First-principles data

Zn$_{2}$HgCd$_{3}$S$_{6}$ (P3m1) by DFT-LDA → mean electron effective mass 0.08 m_e
Al$_{2}$Mg$_{3}$O$_{6}$ (R3m), biaxial ε$_{∥}$ = -0.8%, (0001) plane by PBE+D3 → mean electron effective mass 0.36 m_e
PbSrHfTiO6 (Pmm2) by PW91 (remark: doubtful) → mean electron effective mass 0.80 m_e
SiH (P$\bar{3}$m1), biaxial ε$_{∥}$ = -3%, (0001) plane by DFT-LDA → mean electron effective mass 0.29 m_e
Pb$_{3}$AsPO$_{8}$ (R3m) by DFT (r2SCAN) → mean electron effective mass 0.60 m_e
wurtzite CdSe, biaxial ε$_{∥}$ = +1.2%, (0001) plane by DFT (r2SCAN) → mean electron effective mass 0.10 m_e; vs expt.: unstrained CdSe (P63mc): electron mass 0.13 m_e (at Γ)
InAgI$_{2}$, atomically thin sheet, ε = +1.6% along the shortest lattice translation, zero transverse strain by DFT (PBE) (remark: doubtful: the k-points may have missed a band edge, or a crossing of bands) → mean electron effective mass 0.60 m_e
ZnBeS$_{2}$ (R3m), biaxial ε$_{∥}$ = +1%, (0001) plane by DFT (PBEsol) → mean electron effective mass 0.41 m_e
Bi$_{2}$Mg$_{4}$BrCl (P2/m) by DFT (r2SCAN) (remark: doubtful: the cells may differ in a second way, such as a distortion that only some of them made, so their differences needn't come from the stated change) → mean electron effective mass 0.10 m_e
PbCdSeTe (P3m1) by DFT (PBEsol) → mean electron effective mass 0.16 m_e
Y$_{3}$GeN$_{3}$O$_{2}$ (Fmm2), in the La$_{3}$GeN$_{3}$O$_{2}$ lattice by DFT (r2SCAN) (remark: doubtful: a control may not isolate what it is meant to, or may not be quite as described) → mean electron effective mass 1.16 m_e
AlGa$_{2}$N$_{3}$ (P3m1), ε$_{biax}$ = +3% in the (0001) plane, all other strains zero by DFT (PBE) → mean electron effective mass 0.16 m_e